With DFT (r2SCAN), we obtain for CuGaSSe [Cc, No. 9] a hole eff. mass (directional harmonic avg.) of 0.345 m_0, an ω<sub>max</sub>(Γ) of the simulation cell of 339.7 cm-1 and a mixing enthalpy with respect to I-42d CuGaSe<sub>2</sub> and I-42d CuGaS<sub>2</sub> of 4.922 meV atom⁻¹.
With v2-sregTM, we obtain for BaSe<sub>6</sub>Ta<sub>2</sub> [P-31m, No. 162] a hole eff. mass (directional harmonic avg.) of 0.521 m_0.
Calculations on Br<sub>2</sub>CaZn [R-3m, No. 166] with DFT (LDA) yield a hole eff. mass (directional harmonic avg.) of 1.428 m_0.
Calculations on AsClSe [R3m, No. 160] with r2SCAN+D3(BJ) yield a hole eff. mass (directional harmonic avg.) of 0.802 m_0.
With DFT (LDA), we obtain for AsCs<sub>2</sub>Rb [Fm-3m, No. 225] (remark: doubtful: the gap is so narrow that the bands may be inverted) a hole eff. mass (directional harmonic avg.) of 0.753 m_0.
With AM05, we obtain for AgYS2 [I41/amd] a hole eff. mass (directional harmonic avg.) of 0.484 m_0.
Calculations on KSTl [P3m1, No. 156] with PBEsol+D3(BJ) yield a hole eff. mass (directional harmonic avg.) of 0.914 m_0, a shear modulus (VRH average) of 10.52 GPa, a Young's modulus (Voigt–Reuss–Hill average) of 27.52 GPa, a C<sub>11</sub> of 38.75 GPa and a C<sub>12</sub> of 13.30 GPa.
With DFT (r2SCAN), we obtain for CdHg<sub>2</sub>Te<sub>6</sub>Zn<sub>3</sub> [P3m1, No. 156] a hole eff. mass (directional harmonic avg.) of 0.139 m_0.